With r2SCAN+D3(BJ), we obtain for BiSbTe₃ (space group R3m) (remark: doubtful: it includes the strain energy of another functional's geometry) an E − E(R3̄m order, 0% unlike pairs) of 1.030 meV atom⁻¹.
Calculations on Sc₂InAl₂N₅ (space group R3̄m) (ordered, space group R3̄m, 25% unlike pairs) with vdW-DF-cx (remark: doubtful: it includes the strain energy of another functional's geometry) yield an E − E(R3̄m order, 0% unlike pairs) of -18.40 meV atom⁻¹.